compound, space group, system, method, remark, result
Ga4Cr2Lu, I4/mmm, -, DFT-PBEsol, -, formation enthalpy -0.27 eV/atom
MnRuCu3As, Pm, -, DFT-r2SCAN, -, volume 13.2 Å^3/atom
CrMn3Al2B4, Pmm2, -, DFT-r2SCAN, -, formation enthalpy -0.38 eV/atom
CrTc2O2F7, C2/c, -, r²SCAN+U, -, incompressibility 38 GPa
Sc4N, R-3m, -, DFT-r2SCAN, -, density 3.34 g/cm^3; energy relative to competing phases 15 meV/atom; E_coh 5.05 eV/atom; DOS at the Fermi level 0.55 per eV per atom
Zn2PdCo2, P4_12_12, -, DFT-r2SCAN, -, formation enthalpy -0.14 eV/atom
Pt4Fe3, R3, -, DFT-r2SCAN, -, formation enthalpy -0.25 eV/atom
Mn2BeAs2, P42/nmc, "couplings: orders-hse06, transition: Néel, kelvin: 300", "HSE06 fit to orders, Monte Carlo", "classical, and 536 K with the quantum factor", Néel temperature from HSE06 energy mapping 378 K
Ga7Ni12GeAs4(120) surface, Pm, spin polarisation off, DFT-r2SCAN, -, surface energy γ 1.47 J m-2
CaBr2F8, P4/mcc, -, DFT-HSE06, -, calculated energy band gap 4.88 eV
Ni3MgS4(10-14) surface, R-3m, -, DFT-r2SCAN, -, ionization potential 5.22 eV
SnPb3Rb4, I-4, -, r²SCAN+rVV10, -, incompressibility 14 GPa
MgCuOF2, P2/m, -, DFT-r2SCAN, -, formation enthalpy -2.57 eV/atom
V3Fe7O16, P1, -, r²SCAN+U, the magnetic order is undecided, net magnetic moment μ 0.27 Bohr magnetons per atom
Hg4KSbTe3, P-43m, -, r²SCAN+rVV10, -, volume 34.2 Å^3/atom
Ta2HfMgN4, Pmma, -, DFT-r2SCAN, -, incompressibility 293 GPa